DFT results

formula, space group, theory, theoretical smallest valence-to-conduction band gap at the same k-point [eV]
trigonal scandium yttrium oxide ScYO3, "P3m1, trigonal", AM05, 3.922